compound, symmetry, method, remark, formation energy referenced to the I4/mmm phases of CaHf2Ir2 and CaZr2Ir2 [meV per atom]
ordered CaHf1.5Zr0.5Ir2, No. 21, MS2, doubtful: it includes the strain energy of another functional's geometry, 1.114